DFT results

A Cl dopant on a S site in tetragonal ordered Rb2S0.5Se0.5 in P4/mmm (12.5% Cl doping) was studied in ωB97X (remark: doubtful: the k-mesh, or the interpolation on it, may be too coarse), where its theoretical widest gap near the Fermi level equals 3.921 eV.
Within DD-RSH-CAM, Rb substituting for Na in NaMgLaWO6 in C2/m (1 in 4) is found to have a theoretical widest gap near the Fermi level of 5.956 eV and a theoretical gap between filled and empty levels of 5.956 eV.
Within DD-r²SCANH, Sr substituting for K (9-fold site) in K3Ni2F7 in I4/mmm (1 in 6) (remark: not the ground state) is found to have a theoretical widest gap near the Fermi level of 6.257 eV, a theoretical gap between filled and empty levels of 0.000 eV, a net spin moment of the cell of 7 μB and a largest spin moment on one atom of 1.753 μB.
Within HISS, Ti substituting for Ga in Ga2Se2Te in I41md (1 in 16) (remark: doubtful) is found to have a theoretical widest gap near the Fermi level of 2.561 eV.